Within optB88-vdW, the lead zirconium ruthenium oxide Pb2ZrRuO6 (I4/m, no. 87) is found to have a magnetization M of 0.20 μB/atom.
MgZnO2 (P3m1) was studied in GGA-PBEsol, where its V/N equals 11.9 Å3/atom.
Within RPBE, TiAl (P4/nmm) (+3% uniaxial strain along [110]) is found to have a V/N of 17.0 Å3/atom.
the Au-Cu-Sn compound Au3CuSn4 (P2/m, no. 10) was studied in GGA-PBE, where its DOS within ~0.2 eV of E_F equals 0.353 states/eV per atom.
LuTaO4 (lutetium orthotantalate) (Cmmm, no. 65) was studied in GGA-PBEsol, where its calculated E_gap equals 2.66 eV.
Within PET-OMAD-S (machine-learned potential), the vanadium molybdenum tantalum carbide VMo2TaC4 (R3m, no. 160) is found to have a V/N of 10.0 Å3/atom.
Within PET-MAD-S 1.6+D3(BJ) (machine-learned potential), ordered Mo0.5W0.5SSe (P-6m2, no. 187) ((0001) biaxial strain, ε = +0.75%) is found to have a V/N of 19.4 Å3/atom.
Al3PAs2 (I-4m2, no. 119) (in the Ga3PAs2 lattice) was studied in GFN1-xTB (tight binding), where its C44 equals 31.72 GPa, its Poisson's ratio ν_H in the Hill approximation equals 0.234, its longitudinal wave velocity of the polycrystalline aggregate equals 4.971 km s⁻¹, its isotropic aggregate V_S equals 2.929 km s⁻¹ and its Debye temperature Θ_D from the average sound velocity equals 337.5 K.
Within PET-OMat-S+D3(BJ) (machine-learned potential), ordered W0.75Mo0.25Se2 (Pmm2, no. 25) (+3.6% axial strain along [010] at fixed cross-section) is found to have an energy difference ΔE with respect to the unstrained lattice of 3.924 meV atom⁻¹ and a uniaxial stress (+ tensile, − compressive) of 1.581 GPa.
Within GGA-PBE, the strontium lead tin oxide SrPbSn2O6 (I-42m, no. 121) (uniaxially strained by -2% along [001]) is found to have a mean lateral strain ε_lat of 0.649 %.
Within PET-OMat-S (machine-learned potential), the Rb-Au-Tl compound RbAu4Tl6 (P-6m2, no. 187) is found to have a lowest ω_opt(Γ) (< 0 if imaginary) of 16.86 1/cm.
In experiments on SiO2 (P3221), the formation enthalpy is -910.86 kJ/mol (trigonal, 298 K). alpha-quartz silicon(IV) oxide was studied in r2SCAN meta-GGA (remark: doubtful: it includes the strain energy of another functional's geometry), where its formation energy from the elements equals -3.06 eV/atom.